First-principles data

According to our DFT code (PBE-D4), the ATS-type SiO2 molecular sieve at 3 bar and 330 K (Cl2 alone) has an isosteric heat of adsorption (Q_st) of 31.8 kJ/mol, an activation barrier for diffusion in the crystal of 2.63 RT and a log₁₀[K_H/(mmol g⁻¹ bar⁻¹)] of 1.51. According to our DFT code (r2SCAN-D4), AlAsO4 of zeolite framework type ATO at a temperature of 300 K and a pressure of 2.5 bar (CF4 alone) has an isosteric heat of adsorption (Q_st) of 36.8 kJ/mol. At the VASP (PBE-D3) level, AlPO4 of zeolite framework type ATO at a temperature of 345 K and a pressure of 1 bar (Xe alone) shows an isosteric heat of adsorption (Q_st) of 35.8 kJ/mol, an activation barrier for diffusion in the crystal of 0.133 RT and a log₁₀[K_H/(mmol g⁻¹ bar⁻¹)] of 1.43. According to VASP (PBE-TS), the ATS-type BPO4 molecular sieve at 3.5 bar and 325 K (CF4 alone) has an isosteric heat of adsorption (Q_st) of 37.0 kJ/mol, an activation barrier for diffusion in the crystal of 0.782 RT and a log₁₀[K_H/(mmol g⁻¹ bar⁻¹)] of 1.93.